{"compound": "the gas-phase dissociation Nb(SiMe3)F4⁺ (rearranged) → NbF4 + SiMe3⁺", "method": "ωB97M-V//ωB97X-D3(BJ)", "remark": "not checked against measurements", "dissociation energy at 0 K [eV]": 1.13}
{"compound": "polar orthorhombic (Pca21) ZrO₂ with Ga on 12.5% of the cation sites and compensating vacancies on 3.12% of the O sites", "system": "epitaxially strained to the (111) plane of the polar phase at +2% biaxial strain, in its own lowest-energy orientation, single Zr₂₈Ga₄O₆₂ SQS", "method": "r²SCAN+rVV10", "remark": "the best-oriented polar phase is strongly distorted", "volume per cation site [Å³]": 34.32, "mean in-plane stress (positive if tensile) [GPa]": 4.5}
{"compound": "the reaction AlI* → Al* + I* on Al/Co-terminated CoAl(110) precovered with 5.5 P per nm²", "system": "0.91 nm² cell", "method": "optB88-vdW//rev-vdW-DF2", "remark": "the same calculation in rev-vdW-DF2 missed its lab check on clean surfaces' barriers; the program warned about an electronic state", "activation barrier from the adsorbed reactant [eV]": 1.21}
{"compound": "a-In–Ga–Zn–O with cation ratio In:Ga:Zn = 5:1:6", "system": "O atom (bonded to 3 In; 2.93 Å from the defect) at an O vacancy holding one H (charge +1; as H on metal; the missing O was bonded to 1 In and 2 Zn; nearest metals Zn at 1.9 Å, Zn at 2.0 Å, In at 2.3 Å, Zn at 2.8 Å and Zn at 3.1 Å)", "method": "HSE06 on r²SCAN geometries", "remark": "such values missed their lab check; a learned potential made the glass; includes a lasting rearrangement of the glass", "quadrupole coupling C_Q of ¹⁷O [MHz]": 5.83}